Ir2BaBAs (space group I4mm), Ge at the As position (Ge_As), 1 of 5 replaced by r2SCAN+SOC -> density of states within about 0.4 eV of the Fermi energy 0.365 states/eV per atom
Pd2NiAu3Sn6 (space group C2/m), (100) surface, 10.8 Å film by GGA-PBEsol -> workfunction 4.28 eV
Sc2Y2Ge2N (100) surface (space group I4/mmm), t_film = 4.3 Å by GGA-PBEsol -> density of states within about 0.2 eV of the Fermi energy 1.031 states/eV per atom
CaOBr (space group C2/m) by GGA-PBEsol -> calculated band gap Eg 2.99 eV
AlCuNiZr (space group F-43m) by PET-OMat-S (machine-learned potential) -> incompressibility 138 GPa
K2CdGeSe4 (space group I-4), (100) surface, 3.8 Å film by HSE -> calculated band gap Eg 2.43 eV
NiMoP (001) surface (space group Pnma), t_film = 10.4 Å by vdW-DF2 -> workfunction 4.43 eV
Cd2MgS2Te (space group P3m1) by r2SCAN+D4+SOC -> electron band mass 0.16 m_e
K2HgSeTe (space group P21/m), (100) surface, 15.9 Å film by HSE -> ionization potential (IP) 4.18 eV
Hf2Fe3Pt (space group P63/mmc) by GGA-PBEsol (remark: doubtful) -> density of states within about 0.4 eV of the Fermi energy 0.962 states/eV per atom, highest spin moment of any atom 1.566 μB
AlTaTi (space group P63/mmc) by GGA-PBEsol (remark: without LO-TO splitting) -> maximum zone-center phonon frequency (no LO-TO splitting) 357 cm⁻¹
Zr3VSe8 (space group R-3m) by HSE06+D3(BJ) (remark: doubtful: it includes the strain energy of another functional's geometry) -> E_f -1.28 eV atom⁻¹
Ba3Ni2O6 (space group I4/mmm), (101) surface, 11.4 Å film by r²SCAN -> workfunction 4.31 eV
ZnCuPt2 (space group R-3m) by r²SCAN -> density of states within about 0.2 eV of the Fermi energy 0.453 states/eV per atom, mean carrier speed at the Fermi energy 7.401 10⁵ m/s
In6Zr5Y (001) surface (space group Immm), t_film = 20.0 Å by r²SCAN -> calculated band gap Eg 0.00 eV
ε-Ti2N, W at the Ti position (W_Ti), 1 of 16 replaced by r²SCAN -> substitutional energy 1.62 eV
Au4Ag2Li3 (space group C2/m) by HISS -> calculated band gap Eg 0.00 eV
CuAgAuPd (space group P4mm) by PET-MAD-S 1.6 (machine-learned potential) -> lowest zone-centre optic mode frequency (negative when imaginary) 74.49 cm⁻¹
Ni4LaCaGe2 (11-20) surface (space group P-6m2), t_film = 10.2 Å by r2SCAN+rVV10 -> workfunction 3.66 eV
CuNiF6 (11-20) surface (space group R-3), t_film = 4.9 Å by r²SCAN -> ionization potential (IP) 9.60 eV
Fe5CoGe6 (space group P2/m), Si substituting for Ge (next to 2 Co and 4 Fe), 1 in 12 by GGA-PBEsol -> density of states within about 0.4 eV of the Fermi energy 0.786 states/eV per atom, spin polarization around the Fermi energy -50.96 %, total magnetic moment per cell 11.73 μB, highest spin moment of any atom 1.429 μB
In2SrP2 (space group R-3m) by HSE -> calculated band gap Eg 0.85 eV
PdTe5 (space group P2/m), Pb substituting for Pd, 1 in 4 by r²SCAN -> density of states within about 0.4 eV of the Fermi energy 0.461 states/eV per atom
beta-U2N3 by GGA-PBEsol -> a 3.659 Å, lattice constant c 5.668 Å; vs experiment: a = 3.7, c = 5.826 Å (La2O3 type)